Computed values

Q: What does PW91 give for fluorite-type Al2Pt (Fm-3m, #225)?
A: The average DOS within approximately ±0.2 eV of the Fermi level is 0.398 states/eV per atom and the mean carrier speed at the Fermi energy is 9.861 10⁵ m/s.

Q: What does PBE give for a NaCl-type SrTe(110) slab (thickness t = 11.9 Å)?
A: The E_vac − E_VBM is 4.03 eV.

Q: What does PBE+D3(BJ) give for a (10-10) slab of SeZn (ca. 10 Å thick)?
A: The E_vac − E_VBM is 5.70 eV.

Task: estimate the PBE result for a WC-type NNb(11-20) slab (thickness t = 7.3 Å).
Answer: average DOS within approximately ±0.2 eV of the Fermi level 0.557 states/eV per atom